First-principles data

Q: What does DFT-HSE06 give for C6H6Br2Cl2CuN4 in P21/c?
A: The magnitude of the largest Cu magnetic moment within atomic spheres is 0.71 μ_B.